First-principles data

According to rVV10, Hf3VSe6Te2 in Pm has an E_f of -0.96 eV per atom.
At the HSE12 level, Zn5S2SeTe2 in Cm shows a calculated smallest direct gap of 2.260 eV.
According to PBEsol+DMFT, V₃Se₂ in I4/mmm has a calculated band gap of 0.00 eV.
According to PBEsol, AuSn₄Sb₅ in Fmmm has a volume per atom of 27.0 Å^3/atom.
At the PBEsol level, the (112̄0) surface plane of MgPb₂S₂Se in P3m1 (4.1 Å thick film) shows an E_surf of 0.26 J/m².
According to PBEsol, the (100) surface of VCr5 in Cmmm (12.0 Å film) has an E_surf of 3.51 J/m².
According to PBEsol, SrAgSbSe₃ in P2₁/m has a bulk elastic modulus of 43 GPa.
According to PBEsol, CoNi₅Cu₄ in P4/mmm has a near-Fermi-level density of states (DOS, window half-width ≈ 0.2 eV) of 1.098 states/eV per atom, a spin polarization P close to the Fermi level of -27.64 %, a Voigt–Reuss–Hill shear modulus of 83.39 GPa, an E_VRH of 220.4 GPa, an elastic tensor component C11 of 345.2 GPa and an elastic tensor component C12 of 98.44 GPa.
At the r2SCAN level, the (112̄0) surface plane of IrRhNi₂Al₄ in R3̄m (4.2 Å thick film) shows an E_surf of 1.87 J/m².
According to SCAN, the (010) surface of PbSn2Te3 in Immm (6.3 Å film) has a CBM depth below vacuum of 3.39 eV.
At the mBEEF level, the (100) surface plane of Rh₂PdSn in I4/mmm (8.1 Å thick film) shows a near-Fermi-level density of states (DOS, window half-width ≈ 0.2 eV) of 1.075 states/eV per atom.
At the rMS-RPBEl level, the neutral point defect v_Zr in ZrRuAu₂ in P4/mmm (32-atom simulation cell, with respect to the elemental phases) (remark: doubtful: it includes the strain energy of another functional's geometry) shows an E_form of 4.36 eV.